O vacancy with 2 N in place of 2 O beside it near the interface of amorphous HfO2 on monolayer WS2, 1.1 Å into the amorphous HfO2 from interface 1 / HISS (remark: one site in one model; a metastable level in HSE06; involves a charge at which two N have bonded as N2 or its anion; includes a wider rearrangement of the stack; the same calculation in HSE06 missed its lab check) / thermodynamic charge transition level ε(+2/+1) relative to the valence band maximum of monolayer WS₂ 1.62 eV